Computed values

HSE06 on r2SCAN geometries gives a Zn atom (bonded to 4 O; 3.24 Å from the defect) at an O vacancy with one H 3.9 Å away (charge -1; as H on metal; the missing O was bonded to 3 Ga; the metals nearest to the vacant site are Ga at 1.3 Å, Ga at 1.5 Å, Zn at 1.8 Å, Zn at 3.2 Å and Zn at 3.3 Å) in a-Ga-Zn-O (cation ratio Ga:Zn = 1:1) (remark: such values missed their lab check; a learned potential made the glass; metals trap two of the electrons) a quadrupole coupling C_Q of ⁶⁷Zn of 24.2 MHz.
r2SCAN gives a Zn atom (bonded to 4 O; 3.62 Å from the defect) at an O vacancy with one H 4.0 Å away (charge -1; as H on metal; the missing O was bonded to 4 Zn; the metals nearest to the vacant site are In at 1.9 Å, Zn at 2.0 Å, Zn at 2.0 Å, Zn at 2.0 Å and In at 3.2 Å) in a-In-Zn-O (cation ratio In:Zn = 1:5) (remark: such values missed their lab check; a learned potential made the glass; it may ionize in a larger cell; metals trap two of the electrons, and in HSE06 such forms are almost never as stable as charge +1) a quadrupole coupling C_Q of ⁶⁷Zn of -11.1 MHz and a field-gradient asymmetry η of 0.49.
r2SCAN gives a Zn atom (bonded to 4 O; 2.81 Å from the defect) at interstitial H (charge -1; as H on metal; nearest metals Zn at 1.5 Å, Zn at 2.0 Å, Zn at 2.7 Å, Zn at 2.8 Å and Zn at 3.0 Å) in a-Ga-Zn-O (cation ratio Ga:Zn = 1:5) (remark: such values missed their lab check; a learned potential made the glass; usually not the lowest form at this charge) a quadrupole coupling C_Q of ⁶⁷Zn of -7.4 MHz and a field-gradient asymmetry η of 0.76.
r2SCAN predicts that a Zn atom (bonded to 4 O; 3.86 Å from the defect) at an O vacancy holding one H (charge +1; as H on metal; the missing O was bonded to 3 In and 1 Zn; nearest metals In at 2.0 Å, In at 2.1 Å, Zn at 2.5 Å, In at 2.6 Å and Zn at 3.2 Å) in amorphous In-Ga-Zn oxide (In:Ga:Zn = 2:1:3) (remark: such values missed their lab check; a learned potential made the glass) has a quadrupole coupling C_Q of ⁶⁷Zn of 22.3 MHz and a field-gradient asymmetry η of 0.37.
LAK on r2SCAN geometries gives a Zn atom (bonded to 4 O; 2.69 Å from the defect) at interstitial H (charge +1; as a hydroxyl; nearest metals Zn at 2.4 Å, Zn at 2.5 Å, Zn at 2.6 Å, Zn at 2.7 Å and In at 2.7 Å) in a-In-Zn-O (cation ratio In:Zn = 1:2) (remark: such values missed their lab check; a learned potential made the glass) a quadrupole coupling C_Q of ⁶⁷Zn of 21.0 MHz.
HSE06 on r2SCAN geometries predicts that a Zn atom (with a share of the trapped electrons; neighbours O at 1.88 and 1.99 Å; nearest metal Zn at 2.40 Å; 1.77 Å from the defect) at an O vacancy holding one H (charge -1; as H on metal; the missing O was bonded to 1 Ga and 3 Zn; nearest metals Zn at 1.8 Å, Zn at 1.9 Å, Zn at 1.9 Å, Ga at 2.3 Å and Zn at 3.2 Å) in a-Ga-Zn-O (cation ratio Ga:Zn = 1:2) (remark: such values missed their lab check; a learned potential made the glass; metals trap two of the electrons, and in HSE06 such forms are almost never as stable as charge +1) has a quadrupole coupling C_Q of ⁶⁷Zn of 40.2 MHz and a field-gradient asymmetry η of 0.37.
LAK on r2SCAN geometries gives a Zn atom (neighbours O at 1.92, 1.95 and 2.03 Å; H at 1.75 Å; nearest metal Zn at 2.96 Å; 1.75 Å from the defect) at an O vacancy holding one H (charge +1; as H on metal; the missing O was bonded to 4 Zn; nearest metals Zn at 1.9 Å, Zn at 2.0 Å, Zn at 2.1 Å, Zn at 2.7 Å and Zn at 3.4 Å) in a-In-Zn-O (cation ratio In:Zn = 1:3) (remark: such values missed their lab check; a learned potential made the glass) a quadrupole coupling C_Q of ⁶⁷Zn of -20.2 MHz and a field-gradient asymmetry η of 0.25.